Q: What does DFT (r2SCAN) give for a Ga atom (bonded to 4 O; 3.68 Å from the defect) at an O vacancy (charge 0; the missing O was bonded to 2 Ga and 1 Zn; nearest metals Ga at 1.5 Å, Ga at 1.6 Å, Zn at 2.4 Å, Zn at 3.1 Å and Ga at 3.2 Å) in a-GaZnO (Ga:Zn = 2:1) (remark: such values missed their lab check; a learned potential made the glass)?
A: The ⁷¹Ga NMR quadrupolar coupling parameter C_Q is -15.1 MHz and the asymmetry parameter η of the electric field gradient tensor is 0.12.

Q: What does PBE0-D3(BJ) on r²SCAN+rVV10 geometries give for the reaction Si-O + H2 → Si-H + H-O of one molecule with one Si-O bond in amorphous phase of Si4O5N2 (bond with min. E_TS among those tested) (remark: barely checked against measurements; a learned potential made the glass; probably about 0.2 eV too low, to judge by coupled cluster on molecules)?
A: The activation energy E_a from the lowest-energy pre-reaction state at the bond is 0.81 eV.